Computed values

Task: estimate the GAM result for MgPbP2 in I-42d (+0.8% uniaxial strain along [001]).
Answer: hole effective mass mh* harmonically averaged over directions 0.216 mₑ, median optical excitation energy 2.835 eV, ΔE vs. the undeformed cell 0.237 meV per atom and axial stress under uniaxial loading (tensile positive) 0.378 GPa

Task: estimate the MACE-MPA-0 (machine-learned potential) result for orthorhombic Co5Hg in Cmmm.
Answer: ΔEf 0.3 eV atom⁻¹